Calculated properties

The (101) surface of CuO [P42/mmc] (7.7 Å film) was studied in PBE, where its surface energy equals 0.61 J/m2. The (11-20) face of rhombohedral CoNiSi4 [R-3m, #166] (3.8 Å slab) was studied in SevenNet-l3i5 (machine-learned potential), where its surface energy equals 1.51 J/m2. Within PBE, the (0001) surface of Sn3Bi2 [P-3m1] (7.0 Å film) is found to have a surface energy of 0.14 J/m2. Within PET-OMat-S (machine-learned potential), the (100) surface of LiAg2Br3 [Cmmm] (8.4 Å film) is found to have a surface energy of 0.10 J/m2.